First-principles data

the reaction IrCp(CO)2* → Ir(CO)2* + (Cp)* on Ir(111) precovered with 1.2 (Cp) per nm², 1.61 nm² cell; rev-vdW-DF2; Ir-C distance in the transition state (breaking bond): 2.60 Å; magnitude of the transition state's imaginary frequency (rigid slab): 136 cm-1; net Bader charge on the adsorbate in the transition state: -0.46 e; zero-point correction to the forward barrier: -0.07 eV